Simulation summary

Within SevenNet-0 (machine-learned potential), ordered Sn0.1Si0.4Ge0.5 (Cm) is found to have a θ_D^el of 278.5 K.
Hf3Si3N8 (R3) was studied in PBEsol, where its θ_D^el equals 467.9 K.
L12 Ni3Au was studied in r2SCAN, where its θ_D^el equals 344.7 K.
HfPtS2Se2 (Imm2) was studied in PBE, where its θ_D^el equals 190.9 K.
Within PBEsol, L12 NbIr3 is found to have a θ_D^el of 461.1 K.
In2BP2As (Imm2) was studied in PET-OMAD-S (machine-learned potential), where its θ_D^el equals 348.5 K.
MgAl2HfO6 (P4/mmm) was studied in r2SCAN+rVV10, where its θ_D^el equals 723.6 K.
Within GFN1-xTB (tight binding), Al7P4As2Sb (Cm) is found to have a θ_D^el of 377.4 K.
Within PBE, SiO2 (silica) (Pna2_1) is found to have a θ_D^el of 501.8 K. When SiO2 (amorphous) is measured, the Debye temperature is 495 K (from elastic constants, low-temperature limit).
Within MACE-MPA-0+D3(BJ) (machine-learned potential), InGa2N3 (Imm2) is found to have a θ_D^el of 491.9 K.
Within PBEsol, Mg4TiSiO8 (P3m1) is found to have a θ_D^el of 623.5 K.
Within PBEsol, beta-AuMn (remark: not the ground state) is found to have a θ_D^el of 227.3 K.
CdBe4SSe4 (Imm2) was studied in PBEsol, where its θ_D^el equals 381.3 K.
SrBiO2Br (Cmcm) was studied in PBEsol, where its θ_D^el equals 220.1 K.
Nb2Se5 (Pmmn) was studied in PBEsol, where its θ_D^el equals 119.1 K.
ordered In0.25Ga0.75Sb (Pm) was studied in PBE (remark: doubtful), where its θ_D^el equals 222.5 K.
ZrTaC2 (P4/mmm) was studied in PBEsol, where its θ_D^el equals 644.2 K.
Al6P4SbAs (Cm) was studied in PET-OMAD-S+D3(BJ) (machine-learned potential), where its θ_D^el equals 419.6 K.
Within PBEsol, WNbO4 (Cmmm) is found to have a θ_D^el of 578.6 K.